Fe3Co6Ni2Pd4 (space group Cm) by GGA-PBEsol -> electronic density of states near the Fermi level (within about 0.4 eV) 1.183 states/eV per atom, electron spin polarization in an energy window around EF -61.70 %, highest spin magnetic moment among all atomic sites 2.642 μ_B, ΔH_mix relative to FeCo2Ni2 (R3m) and FeCo2Pd2 (R3m) 13.51 meV/atom
fluorite-type PtAl2 (space group Fm-3m), palladium-on-aluminum substitution (Pd(Al)), sublattice concentration 1/16 by AM05 -> electronic density of states near the Fermi level (within about 0.4 eV) 0.400 states/eV per atom
Sc2SbBi (space group P63/mmc), yttrium-on-scandium substitution (Y(Sc)), sublattice concentration 1/16 by HSE (remark: doubtful) -> electronic density of states near the Fermi level (within about 0.4 eV) 0.131 states/eV per atom
Fe3Ga (space group Pm-3n), neutral Ga vacancy, 32-atom cell by GGA-PBEsol -> electronic density of states near the Fermi level (within about 0.4 eV) 0.884 states/eV per atom, electron spin polarization in an energy window around EF -4.12 %, M_tot per cell 51.33 μ_B, highest spin magnetic moment among all atomic sites 2.228 μ_B
RhCu2Al4 (space group Cmmm) by GGA-PBEsol -> electronic density of states near the Fermi level (within about 0.4 eV) 0.234 states/eV per atom
FeCo5Pt6 (space group P4/mmm), Mn substituting for Co (site 2 of 3), 20% Mn by HISS (remark: doubtful: the cell isn't fully relaxed) -> electronic density of states near the Fermi level (within about 0.4 eV) 0.321 states/eV per atom, electron spin polarization in an energy window around EF -48.34 %, M_tot per cell 19.14 μ_B, highest spin magnetic moment among all atomic sites 4.430 μ_B
Li5Tl2 (space group R-3m), In substituting for Tl, 1 in 8 by WC -> electronic density of states near the Fermi level (within about 0.4 eV) 0.353 states/eV per atom
tetragonal Pt3Al (space group P4/mbm), silicon-on-platinum substitution (Si(Pt)) (site 3 of 3), sublattice concentration 1/24 by HSE12s -> electronic density of states near the Fermi level (within about 0.4 eV) 0.327 states/eV per atom
W3Mo3Cr2N8 (space group P3m1), Sb substituting for Mo (site 3 of 3), 11.1% Sb by MS-PBEl (remark: doubtful: the cells may be in different spin or electronic states, so their differences needn't come from the stated change) -> electronic density of states near the Fermi level (within about 0.4 eV) 0.346 states/eV per atom, electron spin polarization in an energy window around EF -3.94 %, M_tot per cell 5.403 μ_B, highest spin magnetic moment among all atomic sites 2.113 μ_B
La4GeBiTe2 (space group P2/m) by rev-vdW-DF2 -> electronic density of states near the Fermi level (within about 0.4 eV) 0.316 states/eV per atom
RbAgInCl6 (space group C2), neutral interstitial helium atom (He(i)), cell size N_atoms = 27 by HISS (remark: doubtful: the average over energy may be far from the value at the Fermi level itself, and can even change the other way) -> electronic density of states near the Fermi level (within about 0.4 eV) 0.298 states/eV per atom
KLaFe2O6 (space group P4/mmm), neutral O vacancy (site 2 of 3), 40-atom cell by GGA-PBEsol -> electronic density of states near the Fermi level (within about 0.4 eV) 0.350 states/eV per atom, electron spin polarization in an energy window around EF -39.97 %, M_tot per cell 25.06 μ_B, highest spin magnetic moment among all atomic sites 2.522 μ_B